First-principles data

* bond scission of adsorbed HCHO that gives CH2* and O* on ruthenium (10-11): r²SCAN+rVV10//rev-vdW-DF2 (remark: not checked against measurements) ΔEr (each adsorbed species calculated separately) -0.97 eV
* glassy Ga2O3, O atom (bonded to 3 Ga; 3.39 Å from the defect) at an O vacancy holding one H (charge -1; as H on metal; the missing O was bonded to 4 Ga; nearest metals Ga at 1.2 Å, Ga at 1.5 Å, Ga at 3.2 Å, Ga at 3.4 Å and Ga at 3.4 Å): LAK on r²SCAN geometries (remark: such values missed their lab check; a learned potential made the glass; metals trap two of the electrons, and in HSE06 such forms are almost never as stable as charge +1) electric quadrupole coupling constant C_Q of the O-17 nucleus 4.45 MHz
* an adlayer of atomic Cl on Ru/Si-terminated CsCl-type RuSi(110), 0.97 nm² cell: rev-vdW-DF2 work function for an areal density of 5.1 adsorbates per nm² 5.46 eV, mean Bader charge per adsorbate at 5.1 per nm² -0.54 e, work function for an areal density of 6.2 adsorbates per nm² 5.64 eV, mean Bader charge per adsorbate at 6.2 per nm² -0.55 e, work function for an areal density of 7.2 adsorbates per nm² 5.92 eV, mean Bader charge per adsorbate at 7.2 per nm² -0.56 e
* SiH2(NMe2)2 adsorbed on bare C54-TiSi2(001), coverage 0.64 × 10¹⁴ cm⁻², molecular state: optB88-vdW (remark: not checked against measurements; the thin slab distorts; the surface is metastable, as it has a lower form) adsorbate binding energy Eb (more negative = stronger binding) -1.98 eV
* Te on Se's site in free-standing monolayer 2H-WSe2: rev-vdW-DF2 (remark: a lower bound, as the guest's own compounds aren't counted; not checked against measurements) W-rich formation energy for charge state q = 0, with tellurium supplied from solid Te 0.09 eV, Se-rich formation energy for charge state q = 0, with tellurium supplied from solid Te 0.83 eV
* β-Si3N4(0001) with 6.0 NH2 and 6.0 NH per nm², Hf atom (in ClH7HfN3Si; bonded to 3 N, and to 4 N of the surface) of the adsorbed product of the step Hf-N-H* + SiH2Cl2 → Hf-N-SiH2Cl* + HCl (earlier: HfCl4 binds at N-H and loses Cl as HCl, then NH3 replaces the grafted group's Cl with NH2, releasing HCl (three times)), coverage 0.67 per nm²: HSE06 ΔSCF on r²SCAN+rVV10 geometries (remark: not checked against measurements; the product may have lower forms; less sure for a transition metal in a compound) Hf 4f7/2 CLS relative to Hf coordinated to 4 Cl in an isolated HfCl4 molecule -4.98 eV
* alpha-quartz silica, Cr_{Si}, net magnetization 2 μB (q = 0), 3 μB (q = -1): HSE06 configuration-coordinate difference ΔQ between the q = 0 and q = -1 equilibrium geometries 3.91 amu^½ Å, ΔR_max between charge states 0 and -1 0.36 Å
* oxygen interstitial close to the SiO2/Si3N4 interface, host a-Si3N4, depth from interface 1: 2.9 Å, bonded neighbors: 2 Si at q = +1, 2 Si at q = -2: TASK (remark: one site in one model; shallow levels aren't counted; includes a wider rearrangement of the stack) stable charge state at the VBM of amorphous Si3N4 0.00 e, q(EF = E_CBM), a-Si3N4 -2 e
* gaseous GaMe2(SiH3), name: dimethyl(silyl)gallium: binary-encounter-Bethe (BEB) theory on Hartree-Fock orbitals with an ωB97M-V threshold (remark: not checked against measurements) ⟨σ_ion v⟩ for Maxwellian electrons at kT_e = 2 eV 4.1e-16 m³/s, ⟨σ_ion v⟩ for Maxwellian electrons at kT_e = 3 eV 3.1e-15 m³/s, ⟨σ_ion v⟩ for Maxwellian electrons at kT_e = 5 eV 2e-14 m³/s, ⟨σ_ion v⟩ for Maxwellian electrons at kT_e = 10 eV 1e-13 m³/s
* reaction In(O)H(g) + e⁻ → InO(g) + H⁻(g): r²SCAN-D4//ωB97X-D3(BJ) (remark: not checked against measurements) thermodynamic threshold energy at 0 K 1.85 eV
* amorphous InGaZnO4, Ga atom (bonded to 4 O at 1.80 to 1.89 Å) (the higher in coupling of 2 such), defect-free, quenched sample 7: r²SCAN (remark: such values missed their lab check; a learned potential made the glass; the sign means little, as η is near 1) NQCC C_Q for Ga-71 12.7 MHz, asymmetry parameter η of the electric field gradient tensor 0.99
* A-type lanthanum oxide, Hf_{La}, ground-state configuration in each charge state: HSE06 (remark: not checked against measurements) Fermi level above EV at which the stable charge state changes between +1 and -1, for a hydrostatic volume change of -1.5% 4.898 eV, Fermi level above EV at which the stable charge state changes between +1 and -1, for a hydrostatic volume change of +1.5% 4.900 eV, (+1/-1) charge transition level above the VBM at -2% biaxial strain in the (001) plane 5.000 eV, (+1/-1) charge transition level above the VBM at +2% biaxial strain in the (001) plane 4.701 eV, (+1/-1) charge transition level above the VBM at -1% strain under uniaxial stress along [100], most favorable defect orientation 4.867 eV, (+1/-1) charge transition level above the VBM at +1% strain under uniaxial stress along [100], most favorable defect orientation 4.848 eV
* ruthenium aluminide (RuAl) [Pm-3m], interstitial N diffusion, p(NH3) = p(H2) = 1 bar, assuming a dilute solution and no compound formation: RPBE + harmonic transition-state theory on rescaled r²SCAN geometries and vibrations (remark: not checked against measurements) base-10 logarithm of the permeability in atoms per meter per second at 100 °C -19.6, base-10 logarithm of the permeability in atoms per meter per second at 400 °C -0.2, base-10 logarithm of the permeability in atoms per meter per second at 800 °C 9.0
* gas-phase dissociation ZrCp(NH2)⁺ → Zr(NH2) + Cp⁺: ωB97M-V//ωB97X-D3(BJ) (remark: not checked against measurements; a ground state's spin is unsure) energy change on dissociation at 0 K 7.15 eV
* amorphous 2:1:3 indium-gallium-zinc oxide, hydroxyl's O at interstitial H (charge +1): HSE06 on r²SCAN geometries (remark: such values missed their lab check; a learned potential made the glass; some sites include a lasting rearrangement of the glass) mean absolute ¹⁷O NQCC (C_Q) of 8 oxygen sites 4.83 MHz, ¹⁷O NMR quadrupolar coupling magnitude abs(C_Q), lowest of 8 sites 2.97 MHz, ¹⁷O NMR quadrupolar coupling magnitude abs(C_Q), highest of 8 sites 6.25 MHz, 1σ scatter of absolute ¹⁷O C_Q values over 8 sites 1.04 MHz
* the Lu vacancy on Al/Lu-terminated C15 Al2Lu(110), ideal cut, lowest-energy termination: r²SCAN + transition-state theory with r²SCAN vibrations (remark: this method missed its lab check on pure metals' adatoms; a lower electronic state may exist; this ideal face wouldn't be stable in equilibrium) log10 D_defect (cm²/s) at 300 °C, ∥ [-110] -10.8, decimal logarithm of the thickness-weighted surface mass diffusivity δD in cm³/s at 100 °C, [-110] direction, in the stoichiometric crystal -28.4, decimal logarithm of the thickness-weighted surface mass diffusivity δD in cm³/s at 300 °C, [-110] direction, in the stoichiometric crystal -21.9, decimal logarithm of the thickness-weighted surface mass diffusivity δD in cm³/s at 400 °C, [-110] direction, in the stoichiometric crystal -20.0
* interstitial hydrogen near the interface between amorphous HfO2 and the underlying amorphous Al2O3, host a-HfO2, depth from interface 2: 4.5 Å, bonded neighbors: 1 O at q = +1, 2 Hf at q = -1: HSE06 (remark: one site in one model; a metastable level; the H stays a proton, with its electrons on the stack's own atoms; this method missed its lab check; includes rebonding) vertical defect level above the valence band edge of amorphous HfO2, charge state 0 to +1 3.59 eV, lattice relaxation energy following the vertical 0 → +1 transition 1.19 eV, configuration-coordinate difference ΔQ between the +1 and 0 charge states 5.2 amu^½ Å
* dissociative electron attachment to gas-phase TaCl4(NC4H8) yielding TaCl3(NC4H8)⁻ + Cl, ligand: pyrrolidino: B2GP-PLYP-D3(BJ)//ωB97X-D3(BJ) (remark: not checked against measurements; a ground state's spin is unsure) thermodynamic threshold energy at 0 K 3.13 eV
* amorphous In-Ga-O with In:Ga = 1:1, Ga atom (bonded to 6 O; 3.29 Å from the defect) at an O vacancy (charge 0; the missing O was bonded to 1 In and 2 Ga; nearest metals Ga at 1.6 Å, In at 1.6 Å, Ga at 2.7 Å, Ga at 3.0 Å and In at 3.2 Å): r²SCAN (remark: such values missed their lab check; a learned potential made the glass) NQCC C_Q for Ga-71 -11.3 MHz, asymmetry parameter η of the electric field gradient tensor 0.45
* Sr-doped tetragonal (P42/nmc) Hf0.5Zr0.5O2 with Sr on 3.12% of cation sites and compensating vacancies on 1.56% of O sites, film constrained in plane to the (001) net of the polar phase, biaxially strained by -2%, own lowest-energy orientation, alloy modeled by one Zr16Hf15SrO63 SQS: r²SCAN+rVV10 mean Born charge of strontium 2.63 e, mean Born charge of hafnium 5.27 e, mean Born charge of zirconium 5.39 e, mean Born charge of oxygen -2.66 e
* the reaction Al(N(CH3)2)(CH3)* → Al(N(CH3)2)* + CH3* on Mo(110): harmonic transition-state theory on rev-vdW-DF2 (remark: this method missed its lab check on barriers) log10 of the rate constant of the forward reaction in s⁻¹ at 200 °C 5.6, log10 of the rate constant of the forward reaction in s⁻¹ at 300 °C 6.6, log10 of the rate constant of the forward reaction in s⁻¹ at 400 °C 7.2, log10 of the backward rate constant in site⁻¹ s⁻¹ at 300 °C and unit coverages 5.9
* bare TiN(100) slab, reaction [C4H7O]* + Hf(NMe2)4 → NMe2* + [C4H7O]Hf(NMe2)3* (Hf(NMe2)4 = tetrakis(dimethylamido)hafnium) at a full inhibitor layer of butanal (bound by butanal → C4H7O* + ½ H2; 5.6 per nm²), less one molecule per cell,, 1.78 nm² supercell, gas pressure 10 Pa: transition-state theory on r²SCAN+rVV10 (remark: not checked against measurements; an unconfirmed saddle; with estimated vibrations) log10 of the prefactor of the reaction from the adsorbed state in s⁻¹ at 250 °C 7.8, base-10 logarithm of the unimolecular rate constant from the adsorbed state in s⁻¹ at 250 °C -6.9
* XeF2 adsorbed on Si(110), with one H on each top Si atom, coverage 0.80 per nm², reacted: split into Xe (unbound) and 2 × F (on Si), 2 Xe-F bonds opened: r²SCAN+rVV10 (remark: not checked against measurements; other products may be lower) reaction energy for chemisorption from the gas, with reaction at the surface (negative = exothermic) -6.35 eV
* amorphous 3:1:2 indium-gallium-zinc oxide, O atom (neighbours Zn at 1.97 Å (which has 4 O), Zn at 2.02 Å (4 O), In at 2.08 Å (5 O), Zn at 2.10 Å (5 O); 2.47 Å from the defect) at an O vacancy (charge +2; the missing O was bonded to 2 In and 2 Zn; nearest metals Zn at 2.1 Å, In at 2.4 Å, In at 2.5 Å, Zn at 2.5 Å and In at 3.2 Å): r²SCAN (remark: not checked against measurements; a learned potential made the glass; without the cell's charged background, about 0.2 eV higher per unit of positive charge; with the core hole its sign may differ) initial-state ΔBE(O 1s) vs. the O mean in the defect-free film 0.54 eV, ΔEB(O 1s, initial state) with respect to the same site in the defect-free cell 0.68 eV
* bare Cu(111), reaction EtOH → C2H5O* + H* (by C-H scission; EtOH = ethanol), 0.88 nm² cell: rev-vdW-DF2//r²SCAN+rVV10 (remark: r2SCAN+rVV10 missed its lab check on barriers) ΔE‡ (from the adsorbed state) 1.31 eV, transition-state energy relative to the separated reactants 0.85 eV
* Zr5SiSb3 [P63/mcm], after r2SCAN structural relaxation: LAK + Boltzmann transport with a constant mean free path (remark: the same calculation in r2SCAN missed its lab check) Hall carrier density at 295 K from the absolute value of the average Hall coefficient 0.402 ×10²² cm⁻³, Hall mobility per nanometre of carrier mean free path (T = 295 K) 5.53 cm2/V·s
* B2 NiAl [Pm-3m]: GGA-PBEsol (remark: not checked against measurements) electron-phonon coupling parameter 0.267, λtr 0.310, logarithmic mean phonon energy, ω_log 19.7 meV
* C2H2* → 2 CH* on B-precovered Ir(111) (23.3 B/nm²), simulation cell of 1.03 nm² in the surface plane: r²SCAN+rVV10//rev-vdW-DF2 (remark: the same calculation in rev-vdW-DF2 missed its lab check on clean surfaces' barriers; the saddle has no imaginary mode on a rigid slab; the surface itself rearranges; the layer rearranges into a higher form than its reference, and a lower one may exist; the search may have missed a lower arrangement of the layer; the clean surface's value is doubtful) transition-state energy relative to that on the clean surface, both referenced to the gas phase -0.06 eV
* gas-phase reaction Hf(CH3O)(MeCp)2(CH3) + HOSiH2OSiH2OH → Hf(OSiH2OSiH2OH)(CH3O)(MeCp)(CH3) + MeCpH, second reactant: a molecular model of a pair of neighbouring silanols; surface modeled: silica; MeCpH: 1-methylcyclopentadiene: transition-state theory with Eckart tunneling on r²SCAN-D4//ωB97X-D3(BJ) (remark: not checked against measurements; a proton relay through the neighboring OH wasn't searched, and can be far lower) log₁₀ of the second-order rate constant (cm³ molecule⁻¹ s⁻¹) in the infinite-pressure limit at 100 °C -18.8, log₁₀ of the second-order rate constant (cm³ molecule⁻¹ s⁻¹) in the infinite-pressure limit at 200 °C -18.5, log₁₀ of the second-order rate constant (cm³ molecule⁻¹ s⁻¹) in the infinite-pressure limit at 300 °C -18.3, log₁₀ of the second-order rate constant (cm³ molecule⁻¹ s⁻¹) in the infinite-pressure limit at 400 °C -18.1
* gas-phase dissociation HfCpH → HfH + Cp: CCSD(T)//ωB97X-D3(BJ) (remark: not checked against measurements; a ground state's spin is unsure; a structure keeps a stray imaginary mode) bond dissociation energy at 0 K 4.50 eV
* bond scission of adsorbed RhHCl2 that gives RhCl2* and H* on rhodium (111): rev-vdW-DF2 breaking Rh-H bond distance at the TS 1.99 Å, magnitude of the imaginary vibrational wavenumber at the saddle point, slab kept rigid 229 1/cm, Q_ads^TS (Bader, net) -0.56 e, ZPE correction to the forward barrier -0.03 eV
* one H atom captured in an O vacancy in a-InGaZnO_x (In:Ga:Zn = 1:1:2), mean across sites: HISS + transition-state theory with r²SCAN prefactors (remark: a learned potential made the glass; not checked against measurements) log10(rate/s⁻¹) at T = 100 °C, hydroxyl formation from H bound to metal, lowest-barrier hop, defect charge +1 -5.0, log10(rate/s⁻¹) at T = 250 °C, hydroxyl formation from H bound to metal, lowest-barrier hop, defect charge +1 0.2, log10(rate/s⁻¹) at T = 400 °C, hydroxyl formation from H bound to metal, lowest-barrier hop, defect charge +1 3.1